At the DFT-r2SCAN level, Ni₂MgSc₈ (C2/m) shows an average partial charge on scandium by Bader partitioning of 0.79 e, an average partial charge on magnesium by Bader partitioning of -0.91 e and an average partial charge on nickel by Bader partitioning of -2.71 e.
According to r²SCAN+rVV10, TlK₃Cs₂I₆ (C2/m) has an average partial charge on cesium by Bader partitioning of 0.80 e, an average partial charge on potassium by Bader partitioning of 0.83 e, an average partial charge on thallium by Bader partitioning of 0.62 e and an average partial charge on iodine by Bader partitioning of -0.79 e.
According to DFT-r2SCAN, TcHgAg₂F₈ (P2/m) has an average partial charge on silver by Bader partitioning of 0.85 e, an average partial charge on mercury by Bader partitioning of 1.29 e, an average partial charge on technetium by Bader partitioning of 2.41 e and an average partial charge on fluorine by Bader partitioning of -0.67 e.
According to DFT-r2SCAN, AuCoSrP (P4/nmm) has an average partial charge on strontium by Bader partitioning of 1.40 e, an average partial charge on cobalt by Bader partitioning of 0.11 e, an average partial charge on gold by Bader partitioning of -0.54 e and an average partial charge on phosphorus by Bader partitioning of -0.97 e.
According to DFT-r2SCAN, Al₅Pd₃Sr (Cmcm) has an average partial charge on strontium by Bader partitioning of 1.45 e, an average partial charge on palladium by Bader partitioning of -2.88 e and an average partial charge on aluminum by Bader partitioning of 1.44 e.
According to DFT-r2SCAN, Rh₂NdGe₂ (I4/mmm) has an average partial charge on neodymium by Bader partitioning of 1.61 e, an average partial charge on rhodium by Bader partitioning of -0.65 e and an average partial charge on germanium by Bader partitioning of -0.15 e.
According to DFT-r2SCAN, FeHfAs (Pnma) has an average partial charge on hafnium by Bader partitioning of 1.45 e, an average partial charge on iron by Bader partitioning of 0.05 e and an average partial charge on arsenic by Bader partitioning of -1.50 e.
At the DFT-r2SCAN level, Mn₂Sb₃Te (Pm) shows an average partial charge on manganese by Bader partitioning of 0.69 e, an average partial charge on antimony by Bader partitioning of -0.27 e and an average partial charge on tellurium by Bader partitioning of -0.57 e.
At the DFT-r2SCAN level, Ca4RhZn (C2/c) shows an average partial charge on calcium by Bader partitioning of 1.16 e, an average partial charge on rhodium by Bader partitioning of -2.35 e and an average partial charge on zinc by Bader partitioning of -2.30 e.
According to r²SCAN+rVV10, Cm₂TeI₂ (R3̄m) has an average Bader charge of Cm of 1.42 e, an average partial charge on tellurium by Bader partitioning of -1.49 e and an average partial charge on iodine by Bader partitioning of -0.68 e.
According to r²SCAN+rVV10, ZnSbN (Cm) has an average partial charge on zinc by Bader partitioning of 0.18 e, an average partial charge on antimony by Bader partitioning of -0.16 e and an average partial charge on nitrogen by Bader partitioning of -0.02 e.
At the DFT-r2SCAN level, Rh₃Mn₂Si (Cmmm) shows an average partial charge on manganese by Bader partitioning of 0.83 e, an average partial charge on rhodium by Bader partitioning of -0.80 e and an average partial charge on silicon by Bader partitioning of 0.73 e.
According to DFT-r2SCAN, NbBa₂O₃N (Cmcm) has an average partial charge on barium by Bader partitioning of 1.52 e, an average partial charge on niobium by Bader partitioning of 2.64 e, an average partial charge on oxygen by Bader partitioning of -1.37 e and an average partial charge on nitrogen by Bader partitioning of -1.58 e.
At the r²SCAN+rVV10 level, In₂Ag₂TeS₃ (C2) shows an average partial charge on silver by Bader partitioning of 0.37 e, an average partial charge on indium by Bader partitioning of 1.21 e, an average partial charge on tellurium by Bader partitioning of -0.49 e and an average partial charge on sulfur by Bader partitioning of -0.89 e.
According to r²SCAN+rVV10, indium sulfide iodide (P2₁/c) has an average partial charge on indium by Bader partitioning of 1.31 e, an average partial charge on sulfur by Bader partitioning of -0.88 e and an average partial charge on iodine by Bader partitioning of -0.43 e.
At the r²SCAN+U level, CaCr₂P₂O₈ (P1̄) shows an average partial charge on calcium by Bader partitioning of 1.68 e, an average partial charge on chromium by Bader partitioning of 1.52 e, an average partial charge on phosphorus by Bader partitioning of 3.87 e and an average partial charge on oxygen by Bader partitioning of -1.56 e.